Simulation summary

clean a-InGaZnO4 slab, surface Zn atom (bonded to 3 O, and to N of the adsorbate; 1.5 Å below the adsorbate-free surface's top heavy atom) beside intact adsorbed HfCp(NMe2)3, surface coverage 0.86 nm⁻²; PBEsol ΔSCF on r2SCAN+rVV10 geometries (remark: its lab check passed, but had no case like this; one small patch, and a learned potential made the glass; its calibration, in a metal, may not carry over); Zn 2p3/2 XPS peak position on a binding-energy scale zeroed at the adsorbate-free surface's vacuum level and calibrated with one measured line 1027.00 eV
fluorinated wurtzite ZnO(10-10), with 11.9 F per nm², surface Zn atom (bonded to 2 O and 2 F; 1.2 Å below the surface's top heavy atom; one of 4 alike); HSE06 ΔSCF on r2SCAN+rVV10 geometries (remark: its lab check passed, but had no case like this; the surface is metastable, as it has a lower form; its calibration, in a metal, may not carry over); Zn 2p3/2 core-electron binding energy (CEBE) relative to vacuum after calibration to a single measured line 1028.40 eV